Calculated properties

monoclinic Al2GaInP4 (space group #8), (001) biaxial strain, ε = -1.5% / GFN1-xTB (tight binding) / average volume per atom 22.4 Å³ per atom
orthorhombic InCd2KTe2Se2 (space group #42) / MS1 / directional harmonic mean hole mass ⟨1/mh*⟩⁻¹ 0.461 m0
monoclinic Cd2ZnMgS3Se (space group #8) / PBEsol / mean clamped-ion dielectric constant 5.924 / n∞ (orientational average) 2.434
monoclinic Y2SrF8 (space group #12) / r²SCAN / minimum first-shell distance around Sr 2.531 Å / d_max from Sr to its first coordination shell 2.849 Å
monoclinic Sr5BaSSe3Te2 (space group #8), -0.8% uniaxial deformation along [100] / PBEsol / average volume per atom 32.0 Å³ per atom
orthorhombic AlHfSi (space group #43) / SOGGA / average volume per atom 16.8 Å³ per atom
tetragonal MgAgSbO4 (space group #82) / HISS / electron effective mass m* 0.44 m0
monoclinic HgBa2O2Br2 (space group #12), +2.4% uniaxial deformation along [001] / SevenNet-l3i5+D3(BJ) (machine-learned potential) / strain energy per atom 1.844 meV/atom / tension-positive uniaxial stress 0.915 GPa
orthorhombic Ge7Si3 (space group #44) / AM05+SOC / calculated Eg (direct) 0.289 eV
orthorhombic Al2Ga2PAs3 (space group #38) / r²SCAN / lowest Γ-point phonon frequency excluding acoustic modes (imaginary reported as negative) 69.37 1/cm / direction-averaged lattice contribution to the thermal conductivity at 300 K 35.77 W/m-K / isotopically pure lattice thermal conductivity κ_pure at 300 K, averaged over x, y and z 36.49 W/m-K
B2 InPd / r²SCAN / lattice parameter a 3.267 Å / crystallographic density Dx 10.54 g/cc / average nearest-neighbor distance ⟨dNN⟩ 2.829 Å; vs experimental value: a = 3.25 Å (B2)
tetragonal Ba2HFCl2 (space group #115) / PBEsol (remark: without LO-TO splitting) / ω_max(Γ) 835 1/cm
monoclinic GaIBr (space group #12) / LDA / E_form -0.87 eV per atom
tetragonal VNb2HfC4 (space group #123) / PBEsol+DMFT / maximum long-time d-shell magnetic moment in the paramagnetic phase 0.361 Bohr magnetons / largest instantaneous d-shell magnetic moment 1.816 Bohr magnetons / QP mass enhancement 1.216
rhombohedral Li4AgNBr2 (space group #166) / PBE0-1/3 (remark: without LO-TO splitting) / ω_max(Γ) 688 1/cm
B1 InP, +1% biaxial strain in (110), no Poisson relaxation / PBEsol / density of states within about 0.2 eV of the Fermi energy 0.544 states/eV per atom / mean Fermi velocity ⟨vF⟩ 7.380 10⁵ m/s / strain energy per atom 2.526 meV/atom / average in-plane normal stress (+ tensile, − compressive) 1.898 GPa
triclinic Be2Cs2Br3Cl3 (space group #1) / optPBE-vdW / E_form -1.83 eV per atom
tetragonal HgZnCuBSe4 (space group #82) / MACE-MPA-0 (machine-learned potential) / Hill shear modulus 23.63 GPa / aggregate Young's modulus Y (VRH) 63.07 GPa / elastic stiffness c11 90.93 GPa / elastic stiffness c12 56.09 GPa / elastic stiffness c13 52.95 GPa / elastic stiffness c33 71.74 GPa
rhombohedral VMo2C2 (space group #166), at the lattice parameters of Ta2VC2 / r²SCAN / ρλ product along [001] 10.11 10⁻¹⁶ Ω m²
hexagonal Mo3VN4 (space group #187) / PET-OMat-S (machine-learned potential) / E_form -0.67 eV per atom
Hf2Ir2BiSb (space group P-4m2) / r²SCAN+rVV10 / E_mix (ref. HfIrSb and HfIrBi, both F-43m) 3.006 meV/atom
trigonal Ga2InTeSe2 (space group #156), (0001) biaxial strain, ε = +1.2% / HSE06+D3(BJ) / average volume per atom 27.2 Å³ per atom
orthorhombic InAuNiPd (space group #47), (001) biaxial strain, ε = -1% / r²SCAN / d_max from Au to its first coordination shell 2.870 Å / lattice strain perpendicular to the (001) planes 1.126 %
tetragonal ZnBaSr4 (space group #123) / r²SCAN / lattice parameter a 4.074 Å / lattice parameter c 17.40 Å / crystallographic density Dx 3.182 g/cc / average nearest-neighbor distance ⟨dNN⟩ 3.746 Å / mean nearest-neighbour (NN) distance of barium for a coordination number of 12 4.387 Å